First-principles data

Within LDA, PbPS3 in P21/c is found to have an orientationally averaged effective hole mass (harmonic average) of 0.934 mₑ. Within LDA, hexagonal WMoS2Se2 in P-6m2 is found to have an orientationally averaged effective hole mass (harmonic average) of 0.751 mₑ.